At the PBEsol+U+V level, Li2Y2MoO5 (C2/c) (element: Mo) shows a mean Hubbard parameter U from linear-response calculations of 4.33 eV, a mean extended Hubbard parameter V for metal–ligand pairs (linear response) of 0.70 eV and a PBEsol+U+V d-orbital weight at the VBM of 60 %.

According to PBEsol+U+V, AgFe3O6 (C2/m) (element: Fe) has a mean Hubbard parameter U from linear-response calculations of 6.50 eV, a mean extended Hubbard parameter V for metal–ligand pairs (linear response) of 1.07 eV and a PBEsol+U+V d-orbital weight at the VBM of 17 %.

According to PBEsol+U+V, KCuCoO3 (C2/c) (element: Co) has a mean Hubbard parameter U from linear-response calculations of 8.33 eV, a mean extended Hubbard parameter V for metal–ligand pairs (linear response) of 1.22 eV and a PBEsol+U+V d-orbital weight at the VBM of 14 %.

According to PBEsol+U+V, CdCl2-type MnCl2 (element: Mn) has a mean Hubbard parameter U from linear-response calculations of 4.97 eV, a mean extended Hubbard parameter V for metal–ligand pairs (linear response) of 0.00 eV and a PBEsol+U+V d-orbital weight at the VBM of 19 %.

At the PBEsol+U+V level, La2CrO2I4 (P21/m) (element: Cr) shows a mean Hubbard parameter U from linear-response calculations of 5.81 eV, a mean extended Hubbard parameter V for metal–ligand pairs (linear response) of 0.04 eV and a PBEsol+U+V d-orbital weight at the VBM of 7 %.

At the PBEsol+U+V level, Ca3Mn4Sc2O11 (Cm) (element: Mn) shows a mean Hubbard parameter U from linear-response calculations of 6.37 eV, a mean extended Hubbard parameter V for metal–ligand pairs (linear response) of 0.77 eV and a PBEsol+U+V d-orbital weight at the VBM of 31 %.

At the PBEsol+U+V level, CsTiVF6 (Imma) (element: V) shows a mean Hubbard parameter U from linear-response calculations of 6.56 eV, a mean extended Hubbard parameter V for metal–ligand pairs (linear response) of 1.55 eV and a PBEsol+U+V d-orbital weight at the VBM of 77 %.

At the PBEsol+U+V level, Ca2CuO2Cl2 (I4/mmm) (element: Cu) shows a mean Hubbard parameter U from linear-response calculations of 10.11 eV, a mean extended Hubbard parameter V for metal–ligand pairs (linear response) of 0.84 eV and a PBEsol+U+V d-orbital weight at the VBM of 8 %.

At the PBEsol+U+V level, FeO (C2/c) (element: Fe) shows a mean Hubbard parameter U from linear-response calculations of 6.70 eV, a mean extended Hubbard parameter V for metal–ligand pairs (linear response) of 0.80 eV and a PBEsol+U+V d-orbital weight at the VBM of 35 %.

According to PBEsol+U+V, K2CoGaO4 (C2) (element: Co) has a mean Hubbard parameter U from linear-response calculations of 7.04 eV, a mean extended Hubbard parameter V for metal–ligand pairs (linear response) of 1.56 eV and a PBEsol+U+V d-orbital weight at the VBM of 17 %.

According to PBEsol+U+V, K2CoPdF6 (P4/mmm) (element: Pd) has a mean Hubbard parameter U from linear-response calculations of 6.19 eV, a mean extended Hubbard parameter V for metal–ligand pairs (linear response) of 1.43 eV and a PBEsol+U+V d-orbital weight at the VBM of 40 %.

At the PBEsol+U+V level, LaAc3Fe4O12 (Pm) (element: Fe) shows a mean Hubbard parameter U from linear-response calculations of 6.17 eV, a mean extended Hubbard parameter V for metal–ligand pairs (linear response) of 0.87 eV and a PBEsol+U+V d-orbital weight at the VBM of 11 %.

At the PBEsol+U+V level, KNiCrF6 (F-43m) (element: Ni) shows a mean Hubbard parameter U from linear-response calculations of 8.39 eV, a mean extended Hubbard parameter V for metal–ligand pairs (linear response) of 1.33 eV and a PBEsol+U+V d-orbital weight at the VBM of 44 %.

At the PBEsol+U+V level, Ba3Nb4O12 (P4/mmm) (element: Nb) shows a mean Hubbard parameter U from linear-response calculations of 5.20 eV and a mean extended Hubbard parameter V for metal–ligand pairs (linear response) of 1.73 eV.

At the PBEsol+U+V level, Mn2Fe3VO8 (C2/m) (element: Mn) shows a mean Hubbard parameter U from linear-response calculations of 7.01 eV, a mean extended Hubbard parameter V for metal–ligand pairs (linear response) of 0.89 eV and a PBEsol+U+V d-orbital weight at the VBM of 32 %.

According to PBEsol+U+V, Co4Sb2O7 (P3m1) (element: Co) has a mean Hubbard parameter U from linear-response calculations of 7.60 eV, a mean extended Hubbard parameter V for metal–ligand pairs (linear response) of 1.15 eV and a PBEsol+U+V d-orbital weight at the VBM of 6 %.